1. AgPt4 (R-3m): WC (remark: doubtful: it includes the strain energy of another functional's geometry) formation energy 0.00 eV/atom
2. InC3O6H3 (R3m): DFT (LDA) (remark: doubtful: it includes the strain energy of another functional's geometry) formation energy -1.16 eV/atom
3. ordered Hf0.5Ti1.5Zr2N (Fmmm): MS-B86bl formation energy -0.67 eV/atom
4. SnGe2Pb2 (Imm2): DFT-PBEsol formation energy 0.22 eV/atom
5. ordered PtS0.5Se1.25Te0.25 (P3m1): HSE06+D3(BJ) (remark: doubtful: it relaxed to a cell whose proportions differ from the given one's by over 8%) formation energy -0.46 eV/atom
6. ordered Hg0.25Zn0.75Se0.5Te0.5 (R3m): MACE-MPA-0 (machine-learned potential) formation energy -0.46 eV/atom
7. NbVAl2 (I4/mmm): DFT-PBEsol formation energy -0.24 eV/atom
8. Ni2Nb (Fd-3m): DFT (r2SCAN) formation energy -0.17 eV/atom
9. ordered Mg0.5Cd0.25Zn0.25Se0.75S0.25 (Amm2): DFT-PBEsol formation energy -0.94 eV/atom
10. Zr2Y4CN5 (C2/m): DFT (r2SCAN) formation energy -1.73 eV/atom
11. Ca2CdI6 (P-31m): DFT (LDA) formation energy -1.62 eV/atom
12. Ga2AlInN2As2 (Pm): PET-OMAD-S (machine-learned potential) formation energy -0.34 eV/atom
13. ordered Mg0.5Zn0.5Se0.25Te0.75 (Cm): AM05 formation energy -0.59 eV/atom
14. NiAgRuTa (Pmmm): DFT-PBEsol formation energy -0.04 eV/atom
15. PCl3 (P63): r2SCAN+D3(BJ) formation energy -0.85 eV/atom
16. ordered Hf0.5Ti0.5B2 (Immm): BEEF-vdW formation energy -1.01 eV/atom
17. ZnCoRuTa (F-43m): DFT (LDA) formation energy -0.32 eV/atom
18. AlGa2Hf (I4/mmm): PET-OMat-S (machine-learned potential) formation energy -0.34 eV/atom
19. MgZnSn (F-43m): PET-OMat-S (machine-learned potential) formation energy -0.08 eV/atom
20. ZnPt3Ca2 (R-3m): r2SCAN+SOC formation energy -0.95 eV/atom
21. Al2Cu2SO3 (Cm): optPBE-vdW formation energy -1.78 eV/atom
22. Ni2P (Fm-3m): PET-OMat-S (machine-learned potential) formation energy -0.50 eV/atom [experimental value: Ni2P (P-62m): formation enthalpy -44 kcal/mol (298 K)]
23. TiSiC2 (R3m): DFT-PBEsol formation energy -0.09 eV/atom
24. In2OsTi (F-43m): DFT (r2SCAN) formation energy 0.06 eV/atom
25. B3GaAlSb5 (R3m): r2SCAN+SOC (remark: doubtful: it includes the strain energy of another functional's geometry) formation energy 0.28 eV/atom
26. Ga2LuYTe6 (Cm): vdW-DF-cx (remark: doubtful: it includes the strain energy of another functional's geometry) formation energy -0.78 eV/atom
27. La4PAsBiSb (P2/m): MACE-MPA-0 (machine-learned potential) formation energy -1.36 eV/atom
28. Pd2Hf (I4/mmm): DFT-PBEsol formation energy -0.80 eV/atom
29. AgKF2 (R-3m): SCAN+rVV10 formation energy -1.99 eV/atom
30. Cu2SnSSe2 (Cmc21): DFT (r2SCAN) formation energy -0.35 eV/atom
31. MgBa2Te2I2 (I4/mmm): LAK formation energy -1.66 eV/atom
32. Al2YS3 (P-3m1): DFT-PBEsol formation energy -1.06 eV/atom